{"compound": "ZrTaV4", "space_group": "I212121", "method": "DFT-HSE06", "calculated band gap [eV]": 0.00}